First-principles data

- polar Pca2₁ ZrO2 containing Mg on 3.12% of cation sites together with compensating O-site vacancies on 1.56% of O sites, (111) film at +1% biaxial strain, one quasi-random Zr31MgO63 cell, uniform polarization reversal with the polar and spacer layers swapping roles: r²SCAN (remark: the same calculation in r2SCAN+rVV10 missed its lab check; real films switch at far lower fields) intrinsic Ec from the steepest slope of the path (forward) 8.0 MV/cm, backward-switching intrinsic Ec, from the steepest gradient of the energy–polarization path 6.5 MV/cm
- polar orthorhombic (Pca21) ZrO2 with Be on 6.25% of the cation sites and compensating vacancies on 3.12% of the O sites, stress-free, one quasi-random Zr30Be2O62 cell, uniform polarization reversal with oxygen crossing the cation planes, through Pbcm: GGA-PBEsol (remark: the same calculation in r2SCAN+rVV10 missed its lab check; real films switch at far lower fields) intrinsic Ec from the steepest slope of the path (forward) 16.1 MV/cm, backward-switching intrinsic Ec, from the steepest gradient of the energy–polarization path 20.8 MV/cm